silver gallium sulfide [P21/c, #14] | DFT-r2SCAN | formation energy -0.6 eV per atom; vs experiment: AgGaS2 (I-42d): formation enthalpy = -302.8 kJ/mol (298 K, EMF)